Simulation summary

Formula	Space group	Case	Theory	Remark	p-orbital spin population in the atom's PAW sphere [electrons]
monoclinic HfO2	P21/c, no. 14	Lu_{Hf}-Cu_{i} pair, charge +1, spin 1/2, about C1 symmetry, nucleus: O with 1 Cu at 1.92 Å and 3 Hf at 2.14 to 2.21 Å, 1.92 Å from the atom with the most spin	hybrid DFT (HSE06)	-	0.077
monoclinic ZrO2	-	Sc_{Zr}-H_{i} pair, charge +1, spin 1/2, about C1 symmetry, nucleus: O with 3 Zr at 2.02 to 2.24 Å, 2.77 Å from the atom with the most spin	hybrid DFT (HSE06)	a lower, rearranged state exists	0.043